Computed values

Ir2Ni (I4/mmm, #139), (001) surface plane, 10.8 Å film by vdW-DF-C09 (remark: doubtful: it includes the strain energy of another functional's geometry) → surface energy γ 3.93 J m-2
Ti5RhCo4 (P4/mmm, #123) by SevenNet-l3i5 (machine-learned potential) → volume per atom 13.5 Å³/atom